Relaxed structures from a DFT study of Cu on Zn's site at the Se core of the 30° Shockley partial in ZnSe (F-43m)

They can include metastable forms and reference structures, such as a clean host or a free molecule. Learned potentials proposed many of the starting structures, and made any amorphous part.

The defect in the dipole's cell (CuSe288Zn287, charge +1), relaxed in r2SCAN:
576
Lattice="21.4935 -19.6491 0.9503 20.2659 19.6491 -1.1305 0 0 16.0278" pbc="T T T"
Zn 27.236 10.258 -0.518
Se 27.239 12.688 -0.48
Se 15.679 6.097 -0.388
Se 22.661 6.134 -0.351
Zn 24.953 6.977 -0.412
Se 17.982 9.376 -0.38
Se 24.936 9.415 -0.429
Zn 13.327 10.173 -0.445
Zn 20.295 10.204 -0.376
Se 13.357 12.65 -0.439
Se 20.31 12.657 -0.354
Zn 15.687 13.455 -0.366
Zn 22.624 13.493 -0.383
Zn 22.724 3.691 -0.269
Zn 17.992 6.919 -0.348
Se 22.657 15.94 -0.314
Zn 18.076 16.756 -0.271
Se 25.249 -0.421 -0.066
Zn 20.645 0.413 -0.069
Zn 27.494 0.465 -0.092
Se 18.371 -0.425 -0.038
Zn 13.84 0.386 -0.047
Se 23.123 -3.681 0.101
Zn 18.489 -2.874 0.107
Zn 25.431 -2.879 0.124
Se 16.207 -3.719 0.194
Se 30.206 -3.627 0.232
Zn 30.188 -6.131 0.321
Zn 11.619 -3.035 0.305
Se 13.946 -7.019 0.377
Zn 9.289 -6.156 0.543
Se 9.297 -3.73 0.602
Zn 32.559 -2.918 0.573
Se 37.234 -3.727 0.659
Zn 4.707 -2.862 0.761
Se 39.694 -0.431 0.802
Zn 9.272 0.339 0.76
Se 4.767 -0.417 0.889
Se 32.772 -0.42 0.857
Zn 37.416 0.411 0.855
Zn 2.511 0.434 0.957
Se 37.579 2.86 1.06
Se 9.827 2.74 1.247
Zn 5.105 3.683 1.179
Zn 33.082 3.79 1.204
Se 33.064 6.205 1.275
Zn 30.745 0.667 1.405
Zn 7.508 6.901 1.37
Se 30.752 3.032 1.453
Se 12.161 6.025 1.512
Zn 28.409 7.031 1.46
Se 28.407 9.455 1.472
Zn 26.087 13.513 1.537
Zn 12.186 3.522 1.552
Se 26.129 6.162 1.588
Zn 14.473 6.876 1.603
Se 14.49 9.352 1.566
Se 21.465 9.395 1.625
Zn 16.809 10.177 1.62
Zn 23.771 10.23 1.582
Se 16.838 12.642 1.638
Se 23.777 12.673 1.608
Se 16.949 2.846 1.714
Se 23.898 2.861 1.745
Zn 19.249 3.669 1.741
Zn 26.16 3.728 1.662
Se 19.182 6.12 1.661
Zn 21.485 6.947 1.651
Zn 19.159 13.471 1.655
Se 19.209 15.928 1.725
Zn 21.533 16.774 1.703
Se 28.709 -0.407 1.939
Zn 17.166 0.405 1.929
Zn 24.077 0.419 1.925
Se 14.893 -0.438 1.997
Se 21.801 -0.419 1.952
Se 24.239 -16.765 2.099
Zn 19.638 -15.947 2.131
Se 19.645 -3.686 2.124
Se 26.639 -3.67 2.149
Zn 21.943 -2.87 2.097
Se 19.698 -13.495 2.21
Se 26.652 -13.501 2.21
Zn 22.022 -12.672 2.184
Se 22.039 -10.214 2.213
Zn 24.36 -9.406 2.22
Se 24.354 -6.941 2.194
Zn 19.7 -6.137 2.195
Zn 26.674 -6.145 2.234
Zn 15.006 -2.886 2.168
Zn 28.964 -2.896 2.192
Zn 15.125 -12.66 2.303
Se 29.015 -10.26 2.302
Zn 17.42 -9.402 2.263
Se 17.395 -6.958 2.259
Se 31.355 -6.958 2.343
Se 12.739 -3.748 2.336
Se 15.111 -10.23 2.354
Zn 31.336 -9.449 2.391
Zn 12.76 -6.175 2.364
Zn 10.457 -9.392 2.485
Se 10.446 -6.965 2.533
Zn 33.691 -6.187 2.51
Se 33.738 -3.705 2.578
Zn 8.147 -2.815 2.614
Se 5.846 -3.706 2.735
Zn 36.093 -2.909 2.667
Se 8.286 -0.44 2.802
Se 36.24 -0.44 2.847
Zn 40.85 0.416 2.822
Zn 6.049 0.366 2.851
Zn 33.997 0.459 2.882
Se 1.368 -0.417 2.953
Zn 36.477 3.712 3.079
Se 6.268 2.837 3.168
Se 34.151 2.886 3.187
Zn 8.669 3.483 3.287
Zn 31.908 7.025 3.295
Se 8.674 6.016 3.361
Zn 29.553 3.828 3.472
Se 29.588 6.237 3.451
Zn 10.984 6.867 3.492
Se 11.004 9.358 3.454
Zn 27.237 10.262 3.488
Se 27.239 12.692 3.526
Se 13.436 2.797 3.612
Se 15.686 6.104 3.617
Zn 24.954 6.978 3.596
Se 17.987 9.382 3.626
Se 24.937 9.417 3.578
Zn 13.326 10.171 3.559
Zn 20.301 10.209 3.63
Se 13.356 12.648 3.567
Zn 15.687 13.456 3.642
Zn 22.632 13.5 3.62
Se 27.332 2.892 3.672
Zn 15.732 3.643 3.694
Zn 22.721 3.689 3.739
Se 22.662 6.134 3.657
Zn 17.998 6.924 3.656
Se 20.317 12.662 3.652
Se 22.676 15.948 3.69
Zn 18.08 16.755 3.74
Se 11.473 -0.529 3.797
Se 20.434 2.855 3.761
Se 25.248 -0.42 3.948
Zn 20.61 0.41 3.933
Zn 27.493 0.467 3.919
Se 18.326 -0.417 3.956
Zn 13.667 0.34 4.006
Se 20.764 -16.78 4.126
Zn 23.097 -15.946 4.104
Se 23.123 -3.68 4.116
Zn 18.455 -2.864 4.113
Zn 25.431 -2.878 4.134
Se 23.167 -13.488 4.182
Zn 18.564 -12.668 4.225
Zn 25.497 -12.678 4.204
Se 25.526 -10.211 4.226
Zn 20.883 -9.401 4.22
Se 20.863 -6.946 4.203
Se 27.865 -6.937 4.248
Zn 23.176 -6.14 4.192
Se 16.163 -3.686 4.189
Se 30.207 -3.627 4.237
Se 16.245 -13.495 4.298
Se 18.567 -10.219 4.264
Zn 27.856 -9.417 4.284
Zn 16.218 -6.13 4.257
Zn 30.19 -6.132 4.326
Zn 13.944 -9.399 4.359
Se 13.92 -6.967 4.369
Zn 11.566 -2.848 4.356
Se 11.625 -10.198 4.473
Zn 9.283 -6.126 4.553
Se 9.272 -3.709 4.608
Zn 32.56 -2.918 4.58
Se 37.236 -3.727 4.667
Zn 4.73 -2.852 4.755
Se 39.697 -0.432 4.82
Se 4.831 -0.402 4.863
Se 32.772 -0.42 4.862
Zn 2.556 0.428 4.949
Zn 37.419 0.408 4.867
Se 37.584 2.856 5.068
Zn 5.109 3.688 5.153
Zn 33.083 3.799 5.211
Se 33.064 6.215 5.282
Zn 7.509 6.914 5.324
Zn 30.747 0.673 5.41
Se 9.897 2.783 5.369
Se 30.754 3.038 5.459
Se 12.183 6.092 5.524
Zn 28.408 7.033 5.467
Se 28.405 9.457 5.48
Zn 26.091 13.519 5.54
Zn 12.207 3.619 5.558
Se 26.127 6.162 5.596
Zn 14.501 6.907 5.608
Se 14.501 9.375 5.573
Se 21.468 9.399 5.632
Zn 16.821 10.19 5.626
Zn 23.774 10.235 5.588
Se 16.847 12.653 5.645
Se 23.782 12.679 5.615
Zn 10.252 0.311 5.661
Se 16.947 2.853 5.725
Zn 19.245 3.674 5.749
Zn 26.155 3.727 5.67
Se 19.182 6.125 5.669
Zn 21.486 6.95 5.658
Zn 19.17 13.479 5.661
Se 19.225 15.936 5.733
Zn 21.553 16.781 5.709
Se 23.892 2.859 5.753
Se 28.714 -0.406 5.945
Zn 17.153 0.409 5.945
Zn 24.055 0.416 5.931
Se 14.883 -0.421 6.022
Se 21.772 -0.417 5.958
Se 24.25 -16.767 6.097
Zn 19.642 -15.95 6.14
Se 19.622 -3.678 6.129
Zn 21.926 -2.868 6.103
Se 19.703 -13.499 6.217
Se 26.655 -13.496 6.201
Zn 22.025 -12.674 6.191
Se 22.044 -10.217 6.219
Zn 24.364 -9.407 6.227
Se 24.359 -6.943 6.199
Zn 19.688 -6.129 6.202
Zn 26.677 -6.145 6.238
Se 26.644 -3.67 6.155
Zn 14.984 -2.861 6.188
Zn 28.967 -2.894 6.198
Zn 15.12 -12.633 6.31
Se 29.017 -10.251 6.291
Zn 17.412 -9.386 6.269
Se 31.357 -6.959 6.348
Se 17.378 -6.939 6.264
Se 12.713 -3.721 6.343
Se 15.097 -10.196 6.361
Zn 31.341 -9.45 6.392
Zn 12.75 -6.146 6.376
Zn 10.455 -9.387 6.49
Se 10.443 -6.961 6.535
Zn 33.693 -6.187 6.516
Se 33.738 -3.705 6.585
Zn 8.159 -2.853 6.641
Se 5.848 -3.692 6.745
Zn 36.093 -2.909 6.674
Se 8.216 -0.42 6.834
Zn 40.88 0.413 6.828
Se 36.237 -0.441 6.854
Zn 5.972 0.463 6.863
Zn 33.995 0.46 6.887
Se 1.41 -0.41 6.958
Zn 36.478 3.712 7.081
Se 6.268 2.898 7.165
Se 34.151 2.887 7.191
Zn 8.652 3.659 7.286
Zn 31.909 7.033 7.302
Se 8.659 6.128 7.356
Zn 29.554 3.832 7.478
Se 29.589 6.24 7.457
Zn 10.997 6.894 7.512
Se 11.009 9.379 7.466
Zn 27.236 10.263 7.495
Se 27.236 12.695 7.534
Se 13.44 2.841 7.621
Se 15.688 6.117 7.629
Zn 24.95 6.978 7.603
Se 17.99 9.387 7.634
Se 24.936 9.417 7.586
Zn 13.333 10.18 7.571
Zn 20.304 10.213 7.638
Se 13.361 12.655 7.576
Zn 15.691 13.459 7.649
Zn 22.639 13.506 7.629
Se 27.333 2.893 7.677
Zn 15.745 3.661 7.707
Zn 22.713 3.686 7.748
Se 22.658 6.132 7.665
Zn 18.002 6.93 7.666
Se 20.323 12.667 7.66
Se 22.689 15.955 7.701
Zn 18.083 16.757 7.743
Se 20.424 2.852 7.771
Se 11.46 -0.448 7.896
Se 25.25 -0.421 7.945
Zn 20.582 0.406 7.948
Zn 27.494 0.468 7.92
Se 18.288 -0.413 7.986
Zn 13.692 0.416 8.005
Se 20.775 -16.781 8.132
Zn 23.109 -15.95 8.108
Se 23.124 -3.683 8.112
Zn 18.439 -2.86 8.124
Zn 25.431 -2.879 8.136
Se 23.174 -13.491 8.188
Zn 18.567 -12.669 8.227
Zn 25.506 -12.682 8.207
Se 25.53 -10.215 8.232
Zn 20.886 -9.403 8.222
Se 20.867 -6.949 8.199
Zn 23.179 -6.141 8.194
Se 16.138 -3.673 8.21
Se 30.208 -3.626 8.244
Se 16.247 -13.496 8.291
Se 18.571 -10.221 8.258
Zn 27.858 -9.418 8.283
Se 27.866 -6.937 8.252
Zn 16.206 -6.119 8.268
Zn 30.191 -6.131 8.331
Zn 11.531 -2.836 8.324
Zn 13.934 -9.364 8.373
Se 13.896 -6.923 8.397
Se 11.624 -10.189 8.481
Zn 9.285 -6.147 8.555
Se 9.272 -3.721 8.626
Zn 32.56 -2.917 8.586
Se 37.239 -3.724 8.673
Zn 4.744 -2.84 8.771
Se 39.7 -0.43 8.815
Se 4.878 -0.388 8.902
Se 32.771 -0.419 8.868
Zn 9.402 0.392 8.907
Zn 37.421 0.411 8.867
Zn 2.587 0.426 8.973
Se 37.585 2.859 9.071
Zn 5.108 3.691 9.178
Zn 33.082 3.794 9.215
Se 9.781 2.826 9.314
Se 33.064 6.21 9.284
Zn 30.744 0.67 9.415
Zn 7.495 6.949 9.351
Se 30.753 3.035 9.464
Se 12.159 6.05 9.539
Zn 28.41 7.036 9.473
Se 28.409 9.461 9.486
Zn 12.142 3.553 9.557
Se 26.129 6.163 9.602
Zn 14.477 6.883 9.62
Se 14.493 9.358 9.583
Se 21.465 9.395 9.64
Zn 16.813 10.18 9.634
Zn 23.772 10.235 9.596
Se 23.784 12.681 9.624
Zn 26.093 13.525 9.553
Se 16.927 2.84 9.74
Zn 26.158 3.729 9.675
Se 19.175 6.114 9.678
Zn 21.48 6.946 9.667
Se 16.843 12.645 9.653
Zn 19.165 13.474 9.668
Se 19.22 15.932 9.738
Zn 21.545 16.777 9.714
Se 23.896 2.859 9.757
Zn 19.234 3.661 9.763
Se 21.792 -0.423 9.945
Se 28.71 -0.407 9.949
Zn 24.07 0.417 9.929
Zn 17.074 0.394 9.975
Se 24.253 -16.766 10.107
Zn 19.644 -15.95 10.142
Se 19.636 -3.689 10.118
Zn 21.936 -2.874 10.102
Se 14.761 -0.411 10.097
Se 19.704 -13.498 10.221
Se 26.653 -13.492 10.215
Zn 22.027 -12.675 10.195
Se 22.045 -10.217 10.224
Zn 24.366 -9.408 10.232
Se 24.358 -6.944 10.205
Zn 19.698 -6.139 10.2
Zn 26.678 -6.147 10.244
Se 26.643 -3.672 10.159
Zn 14.958 -2.854 10.209
Zn 28.966 -2.895 10.204
Zn 15.124 -12.65 10.305
Se 15.108 -10.218 10.341
Se 29.012 -10.225 10.303
Zn 17.421 -9.399 10.267
Se 17.391 -6.956 10.25
Zn 31.34 -9.436 10.403
Se 31.357 -6.948 10.357
Zn 12.721 -6.067 10.403
Se 12.641 -3.606 10.41
Zn 10.46 -9.382 10.5
Zn 33.694 -6.182 10.524
Se 10.439 -6.95 10.551
Se 33.74 -3.7 10.592
Zn 8.185 -2.854 10.668
Zn 36.094 -2.906 10.679
Se 5.864 -3.685 10.761
Zn 40.867 0.417 10.827
Se 1.392 -0.414 10.95
Se 8.361 -0.435 10.899
Se 36.239 -0.438 10.857
Zn 6.082 0.417 10.927
Zn 33.995 0.46 10.893
Zn 36.479 3.711 11.087
Se 6.261 2.875 11.182
Se 34.151 2.886 11.197
Zn 8.625 3.651 11.323
Zn 31.908 7.019 11.306
Se 8.647 6.132 11.362
Zn 29.553 3.826 11.484
Se 29.587 6.234 11.462
Zn 10.984 6.895 11.518
Se 11.006 9.38 11.471
Zn 27.234 10.257 11.502
Se 27.232 12.688 11.545
Se 13.368 2.756 11.641
Se 15.665 6.076 11.637
Zn 24.951 6.976 11.609
Se 17.98 9.369 11.64
Se 24.934 9.415 11.592
Zn 13.33 10.179 11.576
Zn 20.294 10.202 11.644
Se 13.358 12.654 11.582
Zn 22.63 13.498 11.636
Se 27.332 2.89 11.683
Zn 15.69 3.611 11.715
Se 22.659 6.132 11.671
Zn 17.98 6.908 11.671
Se 20.315 12.657 11.667
Zn 15.689 13.458 11.655
Se 22.674 15.947 11.706
Zn 18.079 16.757 11.748
Se 20.434 2.851 11.774
Zn 22.721 3.688 11.752
Se 18.343 -0.43 11.94
Zn 20.623 0.407 11.929
Zn 27.494 0.466 11.928
Se 25.25 -0.423 11.951
Se 20.771 -16.779 12.138
Zn 23.105 -15.948 12.115
Se 23.125 -3.684 12.119
Zn 18.465 -2.877 12.115
Zn 25.433 -2.881 12.143
Se 23.171 -13.489 12.195
Zn 18.567 -12.672 12.232
Zn 25.503 -12.679 12.22
Se 25.528 -10.212 12.242
Zn 20.886 -9.405 12.229
Se 20.867 -6.951 12.206
Zn 23.179 -6.143 12.202
Se 16.174 -3.711 12.174
Zn 13.662 0.365 12.201
Se 16.247 -13.497 12.297
Se 18.57 -10.223 12.265
Zn 13.945 -9.417 12.349
Zn 27.854 -9.411 12.301
Se 13.924 -6.984 12.341
Se 27.864 -6.932 12.264
Zn 16.226 -6.155 12.258
Zn 30.19 -6.128 12.342
Se 30.208 -3.624 12.252
Se 11.624 -10.205 12.483
Zn 11.561 -2.954 12.548
Zn 9.279 -6.157 12.577
Zn 32.56 -2.916 12.593
Se 9.262 -3.733 12.671
Se 37.236 -3.725 12.679
Zn 4.726 -2.848 12.78
Se 39.695 -0.431 12.819
Se 4.829 -0.399 12.885
Se 32.772 -0.419 12.875
Cu 9.355 0.448 12.868
Zn 37.417 0.411 12.874
Zn 2.551 0.429 12.961
Se 37.583 2.859 13.079
Se 11.468 -0.539 13.214
Zn 5.099 3.684 13.188
Zn 33.082 3.791 13.223
Se 9.776 2.814 13.307
Se 33.064 6.207 13.292
Zn 30.745 0.668 13.423
Zn 7.495 6.938 13.366
Se 30.752 3.033 13.471
Se 12.16 6.063 13.539
Zn 28.406 7.023 13.48
Se 28.4 9.446 13.492
Zn 12.096 3.576 13.564
Se 26.125 6.158 13.608
Zn 14.478 6.885 13.625
Se 14.493 9.358 13.587
Se 21.462 9.394 13.646
Zn 16.812 10.179 13.64
Zn 23.769 10.23 13.603
Se 23.774 12.672 13.632
Zn 26.083 13.511 13.562
Se 16.949 2.841 13.734
Zn 26.158 3.724 13.682
Se 19.177 6.121 13.682
Zn 21.482 6.947 13.672
Se 16.84 12.643 13.658
Zn 19.161 13.473 13.674
Se 19.212 15.93 13.744
Zn 21.536 16.778 13.72
Se 23.896 2.857 13.764
Zn 19.249 3.673 13.761
Zn 24.069 0.415 13.937
Se 15.028 -0.486 14.044
Se 21.791 -0.42 13.955
Se 28.71 -0.408 13.957
Zn 17.265 0.414 13.956
Se 24.241 -16.767 14.116
Se 19.64 -3.689 14.127
Zn 21.939 -2.871 14.109
Zn 19.642 -15.949 14.151
Se 19.701 -13.497 14.229
Se 26.65 -13.497 14.223
Zn 22.026 -12.674 14.204
Se 22.042 -10.216 14.233
Zn 24.364 -9.408 14.244
Se 24.357 -6.943 14.214
Zn 19.698 -6.14 14.208
Se 26.642 -3.672 14.169
Zn 15.06 -2.936 14.209
Zn 28.965 -2.895 14.213
Zn 15.123 -12.652 14.313
Se 29.011 -10.233 14.316
Zn 17.417 -9.405 14.275
Se 17.391 -6.96 14.262
Zn 26.676 -6.148 14.257
Se 15.103 -10.22 14.351
Zn 31.338 -9.443 14.413
Se 31.355 -6.953 14.365
Zn 12.784 -6.299 14.393
Se 12.822 -3.884 14.387
Zn 10.452 -9.418 14.507
Zn 33.692 -6.185 14.531
Se 10.446 -6.993 14.552
Se 33.738 -3.703 14.599
Zn 36.092 -2.908 14.687
Zn 8.128 -2.83 14.696
Se 5.832 -3.704 14.77
Se 8.155 -0.407 14.77
Zn 40.858 0.416 14.833
Se 36.238 -0.439 14.865
Zn 5.925 0.425 14.946
Zn 33.995 0.459 14.902
Se 1.38 -0.413 14.955
Zn 36.477 3.711 15.095
Se 6.24 2.875 15.197
Se 34.15 2.885 15.205
Zn 8.627 3.635 15.282
Zn 31.907 7.014 15.317
Se 8.648 6.111 15.381
Zn 29.553 3.823 15.493
Se 29.586 6.231 15.471
Zn 10.985 6.881 15.526
Se 11.004 9.369 15.48
Se 13.429 2.788 15.606
Se 11.616 -0.619 15.717
Se 27.332 2.889 15.692
Zn 15.733 3.639 15.715
Se 20.439 2.855 15.779
Se 20.766 -16.779 16.147
Zn 23.1 -15.947 16.127
Se 23.17 -13.489 16.205
Zn 18.564 -12.67 16.242
Zn 25.504 -12.685 16.23
Zn 20.882 -9.403 16.237
Se 20.863 -6.948 16.217
Zn 23.176 -6.14 16.21
Se 16.244 -13.497 16.308
Se 18.566 -10.221 16.276
Se 25.527 -10.217 16.252
Zn 27.857 -9.424 16.318
Se 27.864 -6.941 16.274
Zn 16.236 -6.163 16.28
Zn 13.954 -9.444 16.385
Se 11.625 -10.212 16.497
